Computed values

WMoO6 in P4/nmm, no. 129, at 2.5 GPa by r²SCAN => unit-cell parameter a 5.278 Å, cell length c 7.941 Å, ρ 5.641 g/cc, nearest-neighbor distance averaged over all atoms 1.808 Å, shortest bond length from Mo to its first coordination sphere 1.720 Å, longest Mo–X distance (X = first-shell neighbor) 1.885 Å
cubic double perovskite Ba2AgO6I by PBEsol => unit-cell parameter a 8.418 Å, ρ 6.742 g/cc, shortest bond length from Ba to its first coordination sphere 2.982 Å, longest Ba–X distance (X = first-shell neighbor) 2.982 Å
LiAgF2 in Pmn21, no. 31 by PBE => unit-cell parameter a 3.133 Å, lattice parameter b 6.800 Å, cell length c 5.081 Å, ρ 4.688 g/cc, nearest-neighbor distance averaged over all atoms 1.985 Å
SnGe3Si2N8 in Pm, no. 6, +1% biaxial strain in the (001) plane by LDA => unit-cell parameter a 7.931 Å, lattice parameter b 3.089 Å, cell length c 7.995 Å, ρ 4.921 g/cc, nearest-neighbor distance averaged over all atoms 1.791 Å, shortest bond length from Si to its first coordination sphere 1.737 Å